Calculations on the recoil ejection of Hf from the surface of HfO2(-111) (monoclinic, clean surface) (Hf atom 0.91 Å below the topmost atom, with 6 Hf-O bonds to the surface, 17.38 eV recoil along the outward surface normal, 1.31 nm² cell, 0 K, single trajectory) with r2SCAN molecular dynamics yield a restoring force on the hafnium atom at t = 13.65 fs of 6.12 eV/Å, a restoring force on the hafnium atom at t = 25.26 fs of 6.51 eV/Å, a restoring force on the hafnium atom at t = 41.1 fs of 5.87 eV/Å, a restoring force on the hafnium atom at t = 58.99 fs of 5.46 eV/Å, a restoring force on the hafnium atom at t = 78.66 fs of 3.90 eV/Å and a restoring force on the hafnium atom at t = 108.3 fs of 4.36 eV/Å.